| formula | case | functional | surface energy relative to the bulk and H2 molecules [J/m²] |
|---|---|---|---|
| hexagonal-diamond Ge | (0001) slab, 9.9 Å thick hydrogen-passivated film | r²SCAN | 0.282 |